Calculated properties

compound & space group & functional & result \\
\hline
AgMg₂Sc₃ & P4/mmm, No. 123 & optB88-vdW & E_f -0.1 eV/atom \\
BGaIn₂P₂Sb₂ & Pmm2, No. 25 & PET-OMAD-S (machine-learned potential) & modulus of rigidity (Hill average) 25.81 GPa; Young's modulus (Voigt–Reuss–Hill average) 68.27 GPa; Γ-point frequency of the computational cell's topmost phonon branch 544.0 1/cm; formation energy referenced to the Pmm2 phases of In₂GaBSb₄ and In₂GaBP₄ 61.34 meV atom⁻¹; polycrystalline Poisson's ratio ν (Hill average) 0.323; Vickers hardness H_V from an empirical formula 3.897 GPa \\